DFT results

rev-vdW-DF2 predicts that solid Zr(C13H21)(Me)3 (C13H21 has SMILES CC(C)(C)c1cc[c-](C(C)(C)C)c1) (molecular crystal, space group P21/c, 4 formula units per primitive cell, hypothetical packing copied from the Hf analogue) has a density of 1.256 g/cm³ and a lattice constant along the unique axis of 9.356 Å. PBEsol on r²SCAN+rVV10 geometries predicts that a slab model of the orthorhombic Pca21 Hf0.5Zr0.5O2 (001) surface (free-standing, 6 cation layers) (polar axis c, Hf and Zr in alternate planes, with 1 H2O taken up on each face and 1 × (H⁺ taken off on the positive face and H⁺ added on the negative face) per 26 Å² cell) (remark: not checked against measurements; sensitive to the arrangement of H) has a vacuum level at the polarization's positive face minus that at its negative face of 1.11 eV. CCSD(T)//PBE0-D3(BJ) gives the gas-phase reaction ZnF2 + H2S → ZnF(SH) + HF (remark: not checked against measurements) a reaction enthalpy at 298 K of -36.5 kJ/mol. LAK on r²SCAN+rVV10 geometries gives 2H-WS2 (P63/mmc) doped on the W site to Ta/(Ta + W) = 12.5% (2.3×10²¹ cm⁻³) (bulk layered crystal, periodic array of neutral dopants, at the undoped r2SCAN+rVV10 lattice, no spin-orbit coupling) (remark: not checked against measurements) a shift of the valence band edge on doping (aligned at the host's cores) of 0.256 eV, a spectral weight kept by the valence band edge of 93 %, a share of the valence band edge on Ta of 10 %, a shift of the conduction band edge on doping (aligned at the host's cores) of 0.110 eV, a spectral weight kept by the conduction band edge of 92 % and a share of the conduction band edge on Ta of 1.9 %. vdW-DF2 gives H2Se on unpassivated, bare W(110) (coverage 0.88 per nm², intact) (remark: the same calculation in r2SCAN+rVV10 missed its lab check; at best metastable, as a reacted form is lower in r2SCAN+rVV10) an adsorption energy (negative if bound) of -0.59 eV. r2SCAN predicts that Sb-doped β-Ga2O3 (C2/m, 8.33% of Ga sites substituted, 3.2×10²¹ cm⁻³) (periodic array of neutral dopants, site beside 6 O, at the undoped r2SCAN lattice, site symmetry m, no spin-orbit coupling) (remark: not checked against measurements) has a calculated mean energy of the Sb s level in the gap (above the valence band edge) of 2.29 eV, a calculated bottom of the Sb s level in the gap (above the valence band edge) of 1.75 eV, a calculated top of the Sb s level in the gap (above the valence band edge) of 2.48 eV, a filling of the Sb s level in the gap of 100 % and a share on Sb of the Sb s level in the gap of 34 %. DD-RSH-CAM gives a S_Ge center in zincblende Ge0.5Si0.5 (remark: a further charge may be stable) a highest stable charge of 2 e and a lowest stable charge of 0.00 e. harmonic transition-state theory on RPBE//rev-vdW-DF2 predicts that *SiHBr3 → *SiHBr2 + *Br on TaSi2(10-12) (Si-terminated) (remark: a lower path, on which other bonds change too, may exist) has a log10 of the backward rate constant in s⁻¹ (300 °C, per site at unit coverages) of 2.3 and a log10 of the reaction probability per collision from the gas (300 °C) of -10.7. ωB97M-V//ωB97X-D3(BJ) predicts that the gas-phase dissociation Rh(acac)(C2H4)2⁺ → Rh(C2H4)2 + acac⁺ (rearranged) (acac: acetylacetonato) (remark: not checked against measurements) has a dissociation energy at 0 K of 4.84 eV. HSE06-D3(BJ)//r²SCAN+rVV10 gives the reaction [C4H12NSi]* + Ru(cymene)(chd) → [C4H12NSi]Ru(cymene)* + chd (Ru(cymene)(chd) = (1,3-cyclohexadiene)(p-cymene)ruthenium) at a full inhibitor layer of bis(dimethylamino)dimethylsilane (bound by SiMe2(NMe2)2 + H* → SiC4H12N* + C2H7N; 2.1 per nm²), less one molecule per cell, on amorphous SiO2 with 4.1 OH per nm² (1.45 nm² cell) (remark: not checked against measurements; from a constrained structure, not a true saddle; one patch of a glass that a learned potential made; the reference layer relaxed to a lower form; the slab has a lower form; the true top may be higher) a transition-state energy (relative to the separated reactants) of 1.84 eV and an activation barrier (from the adsorbed state) of 2.87 eV. r²SCAN on HSE06 geometries gives an Au_i center in β-silicon nitride (space group P63/m, #176) (charge -2, spin 1/2, about Cs symmetry, nucleus: Si with 4 N at 1.69 to 1.75 Å, 3.17 Å from the atom with the most spin, mean of 2 alike) (remark: this charge is never the stable one) a net spin on the atom (in its Voronoi cell) of 0.015 electrons. rev-vdW-DF2 predicts that the decomposition of HCHO* to HCO* and H* on the Sc/Si-terminated (010) surface of ScSi indexed with c < a < b (remark: this method missed its lab check) has an activation barrier from the adsorbed reactant of 0.94 eV and an energy of the transition state relative to the gas-phase reactant of -1.20 eV. r²SCAN+rVV10 gives an isolated MgO(210) slab of 16 cation planes built from the B1 (Fm-3m) phase (bare) (remark: not checked against measurements) a spacing between cation layers 1 and 2 (counted from the surface, mean of both faces) of 0.955 Å, a spacing between cation layers 2 and 3 (counted from the surface, mean of both faces) of 0.731 Å, a spacing between cation layers 3 and 4 (counted from the surface, mean of both faces) of 1.083 Å, a spacing between cation layers 4 and 5 (counted from the surface, mean of both faces) of 0.909 Å, a spacing between cation layers 5 and 6 (counted from the surface, mean of both faces) of 0.929 Å and a spacing between cation layers 6 and 7 (counted from the surface, mean of both faces) of 0.942 Å. HSE06 gives missing O atom with N added, near the boundary of amorphous SiO2 on amorphous InGaZnO4 (model 2) (2.3 Å into the amorphous InGaZnO4 from interface 1) (remark: one site in one model; this method missed its lab check) an isotropic N-14 hyperfine coupling of the atom with the most spin (charge state 0) of 32.2 MHz. CCSD(T)//ωB97X-D3(BJ) predicts that the gas-phase dissociation InMe(PH3) → InMe + PH3 (remark: not checked against measurements) has a bond dissociation energy at 0 K of 0.12 eV. rev-vdW-DF2 gives CH3CH(CH3)NCH* → CH3CH(CH2)NCH* + H* on Al/Co-terminated CoAl(110) (remark: not checked against measurements) a reaction energy (each species adsorbed separately) of -0.13 eV. DD-PBE0 gives nitrogen substituting for oxygen in amorphous InGaZnO4 with a low density of 5.53 g/cm³ (at an O site originally bonded to Zn at 2.07 Å, In at 2.09 Å, In at 2.15 Å, Zn at 2.17 Å) (remark: a learned potential made the glass; not checked against measurements, and a related check on crystals missed; one site in one model) a transition level below conduction band (+1/-1) of 1.36 eV and a transition level above valence band (+1/-1) of 2.18 eV. ωB97M-V//ωB97X-D3(BJ) gives gaseous SbCl(SMe) (name: chloro(methanethiolato)antimony) (remark: not checked against measurements) an adiabatic electron affinity of 1.88 eV. r2SCAN predicts that interstitial C next to interstitial H in C (space group Fd-3m) (in its lowest form at each charge) has a transition level above valence band (+1/0) of 0.55 eV, a pressure coefficient of the transition level's height above the valence band (+1/0) of 1 meV/GPa and a pressure coefficient of the transition level's depth below the conduction band (+1/0) of 4 meV/GPa. r2SCAN predicts that oxygen interstitial (O_i) in amorphous In-Ga oxide with In:Ga = 3:1 (at a site where it rests at charge 0 as a peroxide ion, with O bonded to In at 2.13 Å, In at 2.32 Å, In at 2.38 Å, and O bonded to In at 2.14 Å, In at 2.15 Å) (remark: a learned potential made the glass; not checked against measurements, and a related check on crystals missed; a single hole may be bound too weakly; one site in one model; includes a lasting rearrangement of the glass) has an effective correlation energy U of -0.02 eV. ωB97M-V//ωB97X-D3(BJ) gives the electron-impact fragmentation of Rh(SiH3)(CO)2 gas into the anion Rh(SiH3)(CO)⁻ and the cation CO⁺ (remark: not checked against measurements) a thermochemical threshold energy at 0 K of 14.21 eV. ωB97M-V//ωB97X-D3(BJ) gives the gas-phase DEA channel SiH3(CH=CH2) + e⁻ → C2H3⁻ + SiH3 (remark: not checked against measurements) a thermochemical threshold energy at 0 K of 3.43 eV. ωB97X-D3(BJ) gives gaseous GaCl2Br (name: bromodichlorogallium) a zero-point energy of 0.098 eV. r²SCAN+rVV10 gives polar orthorhombic (Pca21) Hf0.5Zr0.5O2 with Sc on 6.25% of the cation sites, compensating vacancies on 1.56% of the O sites and uncompensated vacancies on 1.56% of the O sites (stress-free, one quasi-random Hf15Zr15Sc2O62 cell, single domain, axis 1 the long one and 3 along the polarization as counted from fluorite) (remark: not checked against measurements) an elastic constant C44 of 86 GPa, an elastic constant C55 of 85 GPa and an elastic constant C66 of 120 GPa.